- clean GaN(10-10), F atom (bonded to N of the surface) of reacted SF6 (split into F3S (on N), F (on N) and 2 × F (on Ga)), at a coverage of 1.01/nm²: r2SCAN ΔSCF on r2SCAN+rVV10 geometries (remark: not checked against measurements; other products may be lower) initial-state part of the F 1s shift (relative to F bonded to S in gaseous SF6) -1.10 eV
- pristine (-111) facet of m-HfO<sub>2</sub>, F atom (bonded to Xe) of intact adsorbed XeF2, at a coverage of 0.76/nm²: r2SCAN ΔSCF on r2SCAN+rVV10 geometries (remark: not checked against measurements; at best metastable, as a reacted form is lower) initial-state part of the F 1s shift (relative to F bonded to Xe in gaseous XeF2) 1.37 eV
- clean hexagonal La<sub>2</sub>O<sub>3</sub>(0001), F atom (bonded to 3 La of the surface) of reacted ClF3 (split into ClF (on La) and 2 × F (on La)), at a coverage of 0.83/nm²: r2SCAN ΔSCF on r2SCAN+rVV10 geometries (remark: not checked against measurements; other products may be lower) initial-state part of the F 1s shift (relative to F bonded to Cl in gaseous ClF3, a mean over 3 such atoms) -3.73 eV